Calculated properties

Crystal & System & Functional & Remark & Result \\
\hline
Si vacancy near the SiO2/Si0.75Ge0.25(001) interface (Si0.75Ge0.25 strained to Si) & 2.2 Å from interface 1 on the Si0.75Ge0.25 side, at a site with 1 Ge and 3 Si nearest neighbours & DFT-HSE06 & one site in one model; includes a wider rearrangement of the stack; the carrier is trapped on other atoms nearby; its rebonding leaves an atom further out short of a bond; not converged with the cell's size; this method missed its lab check & optical (vertical) defect level for charge 0 → -1, referenced to the valence band edge of Si0.75Ge0.25 0.95 eV; reorganisation energy released in charge state -1 after vertical charge transition from 0 0.16 eV; optical (vertical) defect level for charge -1 → 0, referenced to the valence band edge of Si0.75Ge0.25 0.60 eV; reorganisation energy released in charge state 0 after vertical charge transition from -1 0.19 eV; total mass-weighted displacement, 0/-1 2.7 amu^½ Å \\
V_Ge near the interface of HfO2/SiO2 on Si0.75Ge0.25(001) strained to Si & 3.1 Å into the Si0.75Ge0.25 from interface 4, the lower (001) face of Si0.75Ge0.25 against SiO2, site bonded to 2 Ge + 2 Si & DFT-HSE06 & one site in one model; not converged with the cell's size; this method missed its lab check & optical (vertical) defect level for charge 0 → -1, referenced to the valence band edge of Si0.75Ge0.25 0.64 eV; reorganisation energy released in charge state -1 after vertical charge transition from 0 0.26 eV; optical (vertical) defect level for charge -1 → 0, referenced to the valence band edge of Si0.75Ge0.25 0.22 eV; reorganisation energy released in charge state 0 after vertical charge transition from -1 0.15 eV; total mass-weighted displacement, 0/-1 4.5 amu^½ Å \\
near-interface V_Si in the pseudomorphic Si/Si0.75Ge0.25(001) heterostructure & 7.4 Å into the Si from interface 1, Si coordination 4 & DFT-HSE06 & one site in one model; one charge is only metastable; this method missed its lab check & optical (vertical) defect level for charge +1 → 0, referenced to the valence band edge of Si0.75Ge0.25 0.08 eV; reorganisation energy released in charge state 0 after vertical charge transition from +1 0.13 eV; total mass-weighted displacement, +1/0 5.5 amu^½ Å \\